First-principles data

BaMgAg (space group Fmmm) | r2SCAN meta-GGA | volume 31.7 Å³ per atom